We ran GGA-PBEsol on the (110) surface of CoNiSi2 in Pmm2 (4.3 Å film) and found that its surface energy σ is 1.54 J m-2.
When a (110) slab of Ni$_2$MgSn in Fm$\bar{3}$m (t$_{film}$ = 10.8 Å) is calculated with r²SCAN, the surface energy σ is 1.11 J m-2.
When a (10$\bar{1}$0) slab of 2H-gallium antimonide (t$_{film}$ = 14.9 Å) is calculated with PW91 (remark: doubtful: it includes the strain energy of another functional's geometry), the surface energy σ is 0.38 J m-2.
We ran GGA-PBE on a (10$\bar{1}$0) slab of Zr$_2$BC in R$\bar{3}$m (t$_{film}$ = 4.8 Å) and found that its surface energy σ is 2.49 J m-2.
We ran CHGNet 0.3.0 (machine-learned potential) on a (100) slab of WAs$_2$ (tungsten diarsenide) in C2/m (t$_{film}$ = 12.0 Å) and found that its surface energy σ is 0.65 J m-2.
We ran GGA-PBE on a (110) slab of Al$_2$PAs in Pmn2$_1$ (t$_{film}$ = 13.6 Å) (remark: doubtful: it includes the strain energy of another functional's geometry) and found that its surface energy σ is 0.75 J m-2.
When a (010) slab of ScInN$_2$ in Pmmn (t$_{film}$ = 9.1 Å) is calculated with rev-vdW-DF2 (remark: doubtful: it includes the strain energy of another functional's geometry), the surface energy σ is 1.12 J m-2.
When a (11$\bar{2}$0) slab of HfZrC$_2$ in R$\bar{3}$m (t$_{film}$ = 8.2 Å) is calculated with PET-OMat-S (machine-learned potential), the surface energy σ is 3.21 J m-2.
We ran DFT-LDA on the (11-20) surface of InAuCuSb in P3m1 (8.6 Å film) (remark: doubtful: it includes the strain energy of another functional's geometry) and found that its surface energy σ is 0.96 J m-2.
We ran GGA-PBE on a (001) slab of Ni$_3$Ga$_2$Sb$_2$ in C2/m (t$_{film}$ = 5.1 Å) and found that its surface energy σ is 0.49 J m-2.
When a (100) slab of Ga$_2$NP in Pmn2$_1$ (t$_{film}$ = 5.2 Å) is calculated with GGA-PBE (remark: doubtful: it includes the strain energy of another functional's geometry), the surface energy σ is 0.70 J m-2.
When a (100) slab of Pt$_2$GeSi in Pmma (t$_{film}$ = 4.9 Å) is calculated with GGA-PBEsol, the surface energy σ is 0.82 J m-2.
We ran GGA-PBEsol on a (11$\bar{2}$0) slab of YSeH in P$\bar{6}$m2 (t$_{film}$ = 7.6 Å) and found that its surface energy σ is 1.18 J m-2.
When a (100) slab of In$_3$PAs$_2$ in I$\bar{4}$m2 (t$_{film}$ = 6.4 Å) is calculated with rev-vdW-DF2 (remark: doubtful: it includes the strain energy of another functional's geometry), the surface energy σ is 0.66 J m-2.
When a (010) slab of Ag$_2$S (silver sulphide) in Cmcm (t$_{film}$ = 3.5 Å) is calculated with PET-OMAD-S (machine-learned potential), the surface energy σ is 0.18 J m-2.
We ran RPBE on a (110) slab of CdTe (cadmium telluride) (t$_{film}$ = 20.6 Å) (remark: doubtful: it includes the strain energy of another functional's geometry) and found that its surface energy σ is 0.11 J m-2.
We ran DFT-LDA on a (100) slab of LaPd$_2$Sb$_2$ in P4/nmm (t$_{film}$ = 4.6 Å) (remark: doubtful: it includes the strain energy of another functional's geometry) and found that its surface energy σ is 0.88 J m-2.
We ran DFT-LDA on a (001) slab of Ni$_3$Al$_4$ in C2/m (t$_{film}$ = 4.6 Å) (remark: doubtful: it includes the strain energy of another functional's geometry) and found that its surface energy σ is 1.46 J m-2.
When a (100) slab of Cu$_2$NCl in C2 (t$_{film}$ = 4.7 Å) is calculated with revPBE (remark: doubtful: it includes the strain energy of another functional's geometry), the surface energy σ is 0.17 J m-2.
We ran WC on a (11$\bar{2}$0) slab of InGaAsSb in R3m (t$_{film}$ = 6.4 Å) (remark: doubtful: it includes the strain energy of another functional's geometry) and found that its surface energy σ is 0.45 J m-2.
When a (110) slab of zinc blende aluminium phosphide in F$\bar{4}$3m (t$_{film}$ = 3.9 Å) is calculated with GGA-PBEsol (remark: doubtful: it includes the strain energy of another functional's geometry), the surface energy σ is 0.80 J m-2.
We ran DFT-LDA on a (11$\bar{2}$0) slab of TiMoNH in R3m (t$_{film}$ = 8.9 Å) (remark: doubtful: it includes the strain energy of another functional's geometry) and found that its surface energy σ is 2.89 J m-2.
We ran DFT-LDA on the (110) surface of Cs2CaZnBr6 in Fm-3m (15.7 Å film) (remark: doubtful: it includes the strain energy of another functional's geometry) and found that its surface energy σ is 0.41 J m-2.
When a (11$\bar{2}$0) slab of Hg$_3$SeTe$_2$ in P3m1 (t$_{film}$ = 6.8 Å) is calculated with GGA-PBEsol, the surface energy σ is 0.20 J m-2.